SiI$_3$CH$_2$CHCH$_2$(ads) → SiI$_2$CH$_2$CHCH$_2$(ads) + I(ads) on Si-terminated RhSi(011) (MnP type, axes b < a < c) | rev-vdW-DF2 | stretched Si-I bond length in the TS geometry (bond breaking): 3.22 angstrom | magnitude of the imaginary vibrational wavenumber at the saddle point, slab kept rigid: 11 1/cm | net Bader charge of the adsorbate at the transition state: -1.00 e | ZPE correction to the forward barrier: -0.04 eV
amorphous Al2O3 with 7.2 OH per nm², MoO2Cl2 adsorbed on a full inhibitor layer of phenol (bound by phenol + OH* → C6H5O* + H2O; 3.6 per nm²), 1.11 nm² cell | HSE06-D3(BJ)//r2SCAN+rVV10 (remark: not checked against measurements; one patch of a glass that a learned potential made; the slab has a lower form) | adsorption energy for molecular (undissociated) adsorption, negative if favourable: -0.70 eV